Simulation summary

HISS run on Fe on Ga's site with added H near the interface of Al2O3 on GaN(0001), depth 3.4 Å in the GaN, Ga-polar (0001) face against Al2O3, interface 1 (remark: one site in one model; the passivant doesn't stay bonded at the defect; its depth differs with its charge; not checked against measurements) finished: E(+1/0) − EV, with EV of GaN = 1.55 eV
HISS run on gallium vacancy near the interface of SiO2 with the (1-100) surface of GaN, GaN side of interface 2, depth 3.4 Å, 4 N first neighbours (remark: one site in one model; the defect moves or rebonds away from this site; not converged with the cell's size; the same calculation in HSE06 missed its lab check) finished: E(+4/+3) − EV, with EV of GaN = 0.54 eV